First-principles data

Compound	Case	Theory	Remark	ΔE relative to the most stable form with 3m site symmetry [eV]	Average Zn nearest-neighbor distance [Å]	Shortest bond length around Zn [Å]	max. Zn NN distance [Å]	Displacement of the Zn atom from its ideal lattice site [Å]	Spin magnetic moment per dopant atom [μ_B]
4H-SiC (P63mc) with Zn on 6.25% of the Si sites (3.0×10²¹ cm⁻³)	periodic array of neutral dopants, site beside 4 C (hexagonal), at the undoped r2SCAN lattice, a competing form, moved to the site beside 4 C (quasi-cubic), site symmetry 3m	r2SCAN	not checked against measurements	0.06	2.027	1.974	2.045	0.07	0.63